trigonal SiO2 (01-11) on orthorhombic Ca2SiO4 (100)
functional: r2SCAN+rVV10 with HSE06 band edges
valence offset (film less substrate): -1.66 eV
conduction offset (film less substrate): 0.27 eV

Bi/ZnO (0001) Schottky contact
functional: r2SCAN with HSE06 band edges
remark: this method failed its lab check
electron barrier: -0.37 eV
hole barrier: 2.87 eV

Al substituting for Si at the TiSi(001)/Si(111) interface, sheet concentration of 1.95×10¹⁴ atoms/cm²
functional: r²SCAN
remark: a nearly equal site gives another shift; the contact is strongly strained; an idealized interface; this method failed its lab check
energy relative to the main interface site (in place of Si, in the interior of Si): 0.94 eV
energy relative to the main interface site (in place of Si, in the sixth atomic layer of Si): 0.86 eV
energy relative to the main interface site (in place of Si, in the third atomic layer of Si): 0.49 eV
energy relative to the main interface site (in place of Si, in the second atomic layer of Si): 0.00 eV
energy relative to the main interface site (in place of Si, in the first atomic layer of Si): 0.23 eV
energy relative to the main interface site (in place of Si, in the second atomic layer of TiSi): 0.10 eV

MoP/GaN (000-1) Schottky contact
functional: r2SCAN with HSE06 band edges
remark: this method failed its lab check
electron barrier: -1.28 eV
hole barrier: 4.43 eV

amorphous SiO2/largely crystalline HfO2 with a mixed oxide layer of 75% Pa and 25% Eu
functional: r2SCAN with HSE06's opening
remark: a learned potential made the glass; 4f levels left out
theoretical slab gap: 4.254 eV

Cmcm SnSe(010) on Ia-3 Dy2O3(110)
functional: r2SCAN+rVV10
work of separation: 0.75 J/m²
shortest distance across: 2.10 Å
interface dipole: 1.47 eV

amorphous MgSrO2 on GaN
functional: r2SCAN with hybrid band edges
remark: a learned potential made the glass
hole barrier: 0.714 eV

tetragonal Pd4Se (110)/rhombohedral RbLaS2 (0001)
functional: r2SCAN+rVV10 with HSE06 band edges
remark: this method failed a lab check: a barrier's change between two metals on one substrate
electron barrier: 1.30 eV
hole barrier: 2.13 eV

cubic InAs (111)A on tetragonal BaSe3 (100)
functional: r2SCAN+rVV10 with HSE06 band edges
valence offset (film less substrate): 1.11 eV
conduction offset (film less substrate): -0.46 eV

orthorhombic Cu3Al (100)/orthorhombic MgB4 (100)
functional: r2SCAN+rVV10 with HSE06 band edges
remark: this method failed a lab check: a barrier's change between two metals on one substrate
electron barrier: 1.06 eV
hole barrier: -0.39 eV

cubic Ta (110)/cubic Dy2O3 (110)
functional: r2SCAN+rVV10 with HSE06 band edges
remark: this method failed a lab check: a barrier's change between two metals on one substrate; 4f levels left out
electron barrier: 1.16 eV
hole barrier: 4.34 eV

rhombohedral La4Ti3O12 (0001) on monoclinic SnNb2O6 (100)
functional: r2SCAN+rVV10 with HSE06 band edges
valence offset (film less substrate): -1.13 eV
conduction offset (film less substrate): 0.88 eV

P4/nmm ZrSiSe(001) on Fd-3m Y2Ti2O7(100)
functional: r2SCAN+rVV10
shortest distance across: 2.17 Å
interface dipole: 0.50 eV

C2/m NbAs2(10-1) on Fm-3m Rb2PtCl6(111)
functional: r2SCAN+rVV10
shortest distance across: 3.18 Å
interface dipole: 0.16 eV

HfO2 (101) (tetragonal zirconia structure)–V (110) interface
functional: r2SCAN+rVV10
remark: this method failed a lab check: a work of adhesion's change between two substrates
work of separation: 2.55 J/m²
work of adhesion (at most twice the metal's surface energy): 2.55 J/m²
contact angle: 97 degrees

cubic PdSb2 (100)/cubic LaSe (100) interface
functional: r2SCAN+rVV10
work of separation: 1.49 J/m²
shortest distance across: 2.80 Å
contact potential: 2.31 eV